Calculations on EtSH adsorbed on Si(100)-(2×1), with one F on each dimer atom (coverage 0.85 per nm², intact) with r²SCAN+rVV10 yield a net Bader charge on the adsorbate of 0.10 e and a vacuum level shift on adsorption of -0.76 eV.

With r2SCAN, we obtain for Mo_Ti in tetragonal perovskite PbTiO3 a Bader charge of the Mo atom (defect charge +2) of 2.84 e, a Bader charge of the Mo atom (defect charge +1) of 2.59 e and a Bader charge of the Mo atom (defect charge 0) of 2.35 e.